Simulation summary

orthorhombic Eu2Y4FeCu (Pmc2_1, No. 26)
functional: PBE+U
maximum local spin moment: 6.800 μB

orthorhombic Tl2FeSe2 (Ibam, No. 72)
functional: DFT (PBEsol)
remark: not the ground state; doubtful: it relaxed to a cell whose proportions differ from the given one's by over 8%
maximum local spin moment: 2.863 μB